Simulation summary

RbNa2BN2 (I4/mmm) / r2SCAN meta-GGA / elongation of the crystal's equilibrium form: 1.54 / particle flatness (Wulff model): 1 / fraction of the Wulff shape covered by the predominant {hkl} family: 87 % / weighted surface energy of the Wulff shape: 0.55 J/m² / E_f of a 5 nm nanoparticle: -0.586 eV/atom / Wulff shape sphericity Ψ: 0.858
Ti2NbO6 (P-31m) / r2SCAN meta-GGA / elongation of the crystal's equilibrium form: 1 / particle flatness (Wulff model): 1.199 / weighted surface energy of the Wulff shape: 0.94 J/m² / E_f of a 5 nm nanoparticle: -3.021 eV/atom / Wulff shape sphericity Ψ: 0.95